Computed values

Y2Ni4Ga3Si (P-4m2, no. 115), neutral V_Ga (5-fold site), 30-atom supercell by DFT-r2SCAN => mean outward relaxation of the nearest neighbours around the defect -0.580 Å, largest host-atom relaxation distance 1.730 Å
ordered Ga0.25Al0.75As (P3m1, no. 156) by OFR2 => calculated largest eigenvalue gap in the neighborhood of the Fermi level 1.296 eV, calculated ε(lowest unoccupied) − ε(highest occupied) 1.296 eV; vs experimental value: Ga0.25Al0.75As (alloy, F-43m): band gap = 2.0 eV (300 K, indirect, Schottky barrier photoresponse)
Mg4Pd9AuP4 (Cm, no. 8), long dopant–dopant distance by HSEsol => N(E) within ~0.4 eV of EF 0.191 states/eV per atom
ordered HfS0.5Se1.5 (P2/m, no. 10), As_S, 1 of 4 replaced by rev-vdW-DF2 (remark: doubtful: it includes the strain energy of another functional's geometry) => energy of substitution 2.66 eV
Mg2Ni3O8 (C2/m, no. 12), S_O (next to 1 Mg and 2 Ni), 1 of 16 replaced by DFT-HSE06 (remark: doubtful: it includes the strain energy of another functional's geometry) => energy of substitution 0.68 eV
Ba3SrZn3F14 (P31m) by DFT-PBEsol (remark: doubtful) => hole effective mass (harmonic mean over directions) 9.215 m0
CaPd12Sn3 (P4/mmm, no. 123), Ga_Sn (site 2 of 2), 1 of 6 replaced by MS-PBEl (remark: doubtful: it includes the strain energy of another functional's geometry) => energy of substitution 0.33 eV
AlB2-type TaB2 (P6/mmm), (10-11) surface, 4.1 Å film by v2-sregTM => vacuum work function 4.72 eV; vs experimental value: TaB2 (P6/mmm): work function = 4.09 eV (298 K)
MgHf2Ni2, (100) film, about 7 Å thick (on the ordered crystal's own axes), with Ti for the outermost Hf by DFT-PBEsol => vacuum work function 4.03 eV
AuSnBi (F-43m, no. 216), neutral Au_Sn, 24-atom supercell by DFT-HSE06 => N(E) within ~0.4 eV of EF 0.412 states/eV per atom
V5P3 (P6_3/mcm, no. 193), C_P, 1 of 12 replaced by DFT-r2SCAN => cell parameter a 6.863 Å, c 4.770 Å, mean dopant-site bond length (CN = 11) 2.452 Å, ΔV_atom/V_atom -1.796 %
ScGaAl2O6 (P-3m1), (10-10) surface, 10.9 Å film by r²SCAN+rVV10 (remark: doubtful: it includes the strain energy of another functional's geometry) => surface energy γ 1.57 J m-2
Cr3Si-type Nb3Si, Bi_Si, dopant: Bi, 25% by HISS => N(E) within ~0.4 eV of EF 0.747 states/eV per atom
Sc2RhZn (P4/mmm), (110) surface, 6.8 Å film by DFT-r2SCAN => avg. NN distance rNN 2.746 Å, film thickness t from the outermost nuclear positions 4.651 Å, shortest interatomic distance 2.626 Å
In4Al2P3As3 (Pmm2, no. 25) by DFT-r2SCAN => calculated largest eigenvalue gap in the neighborhood of the Fermi level 1.135 eV, calculated ε(lowest unoccupied) − ε(highest occupied) 1.135 eV
In6TeS2Se3 (Cm, no. 8), two-dimensional structure, number of layers: 1 by rVV10 => cleaving energy 0.32 J m-2
Ta4MoCr (P4/mmm), (110) surface, 8.9 Å film by r²SCAN+rVV10 => N(E) within ~0.2 eV of EF 0.896 states/eV per atom
MnCo2Al4 (R-3m, no. 166) by PBEsol+DMFT => long-time d-shell moment in the paramagnet (maximum over sites) 2.767 μB, largest equal-time local magnetic moment of any d shell 3.061 μB
Au9AgIn2 (P4/mmm, no. 123), neutral Ag_Au (site 3 of 4), vs. pure elements, 24 atoms/cell by DFT-r2SCAN => ΔEf -0.04 eV
Mg5Hf3 (P4/mmm, no. 123) by MS0 => N(E) within ~0.2 eV of EF 0.657 states/eV per atom
LaPdP (P6_3/mmc, no. 194), Ca_La, 1 of 8 replaced by DFT-PBEsol (remark: doubtful) => N(E) within ~0.4 eV of EF 0.240 states/eV per atom
BaPdP (P-6m2, no. 187) by DFT-PBEsol => elastic stiffness c13 42.14 GPa, elastic stiffness c33 109.3 GPa, elastic stiffness c44 28.22 GPa, ν (Hill average) 0.337, longitudinal sound velocity vl (polycrystalline) 4.200 km s⁻¹, isotropic aggregate VS 2.082 km s⁻¹
MnRuFeAl (R3m, no. 160) by BLYP => largest on-site spin moment 2.233 μB
Mg3Pb4S3Se4 (Cm, no. 8) by r²SCANh => calculated largest eigenvalue gap in the neighborhood of the Fermi level 0.979 eV, calculated ε(lowest unoccupied) − ε(highest occupied) 0.979 eV